Task: estimate the RPBE on r²SCAN geometries result for the In(Mo) defect in molybdenum monocarbide (space group P6̄m2) (remark: not checked against measurements).
Answer: solution energy (against bulk In and bulk Mo) 5.24 eV

Task: estimate the ωB97M-V//ωB97X-D3(BJ) result for the gas-phase dissociation Zr(OMe)4(NCMe)⁺ → Zr(OMe)4⁺ + MeCN (NCMe: acetonitrile) (remark: not checked against measurements).
Answer: dissociation energy at 0 K 1.44 eV